r2SCAN+rVV10 shifted to the HSE06 gap predicts that C15H14N4O [P-1] has a direct absorption onset at α = 1 μm⁻¹ of 4.48 eV, a calculated absorption onset relative to the band gap of 0.03 eV, a direct absorption onset at α = 10 μm⁻¹ of 4.61 eV, a 589 nm absorption coefficient due to k-conserving transitions of 0.00 per μm and a η_max of an ideal 0.5 μm thick solar cell (direct transitions only) of 0.0 %. r2SCAN shifted to the HSE06 gap predicts that SnZnP2O7 [P-1] has a direct absorption onset at α = 1 μm⁻¹ of 4.35 eV, a calculated absorption onset relative to the band gap of 0.08 eV, a direct absorption onset at α = 10 μm⁻¹ of 4.49 eV, a 589 nm absorption coefficient due to k-conserving transitions of 0.00 per μm and a η_max of an ideal 0.5 μm thick solar cell (direct transitions only) of 0.0 %. r2SCAN+U shifted to the HSE06 gap predicts that CrBaNa2O4 [I-42m] has a direct absorption onset at α = 1 μm⁻¹ of 4.00 eV, a calculated absorption onset relative to the band gap of 0.15 eV, a direct absorption onset at α = 10 μm⁻¹ of 4.04 eV, a 589 nm absorption coefficient due to k-conserving transitions of 0.00 per μm and a η_max of an ideal 0.5 μm thick solar cell (direct transitions only) of 0.0 %. r2SCAN+U shifted to the HSE06 gap gives Co2Fe3Sb(PO4)6 [P1] a direct absorption onset at α = 1 μm⁻¹ of 3.93 eV, a calculated absorption onset relative to the band gap of 0.12 eV, a direct absorption onset at α = 10 μm⁻¹ of 4.21 eV, a 589 nm absorption coefficient due to k-conserving transitions of 0.00 per μm and a η_max of an ideal 0.5 μm thick solar cell (direct transitions only) of 0.1 %. r2SCAN+rVV10 shifted to the HSE06 gap gives K2NaZn2H5C4O14 [P2_1/c] a direct absorption onset at α = 1 μm⁻¹ of 7.23 eV, a calculated absorption onset relative to the band gap of 0.83 eV, a direct absorption onset at α = 10 μm⁻¹ of 7.93 eV, a 589 nm absorption coefficient due to k-conserving transitions of 0.00 per μm and a η_max of an ideal 0.5 μm thick solar cell (direct transitions only) of 0.0 %. r2SCAN+rVV10 shifted to the HSE06 gap predicts that Rb2TbYS4 [P2/m] (remark: 4f levels left out) has a direct absorption onset at α = 1 μm⁻¹ of 3.84 eV, a calculated absorption onset relative to the band gap of 0.63 eV, a direct absorption onset at α = 10 μm⁻¹ of 3.92 eV, a 589 nm absorption coefficient due to k-conserving transitions of 0.00 per μm and a η_max of an ideal 0.5 μm thick solar cell (direct transitions only) of 0.2 %. r2SCAN shifted to the HSE06 gap predicts that AlLiGeS4 [I-4] has a direct absorption onset at α = 1 μm⁻¹ of 4.28 eV, a calculated absorption onset relative to the band gap of 0.45 eV, a direct absorption onset at α = 10 μm⁻¹ of 4.36 eV, a 589 nm absorption coefficient due to k-conserving transitions of 0.00 per μm and a η_max of an ideal 0.5 μm thick solar cell (direct transitions only) of 0.0 %. r2SCAN shifted to the HSE06 gap gives Bi2S6O21 [P-1] a direct absorption onset at α = 1 μm⁻¹ of 6.01 eV, a calculated absorption onset relative to the band gap of 0.06 eV, a direct absorption onset at α = 10 μm⁻¹ of 6.35 eV, a 589 nm absorption coefficient due to k-conserving transitions of 0.00 per μm and a η_max of an ideal 0.5 μm thick solar cell (direct transitions only) of 0.0 %.